crystal  space group  functional  bulk modulus K [GPa]
Sr3Pt2Zn3  Cmcm  r²SCAN  48
MoB3  R-3m  r²SCAN  280
InAl4Sb5  Imm2  r²SCAN  53
Sr6Ru3O14  P3  r2SCAN+rVV10  55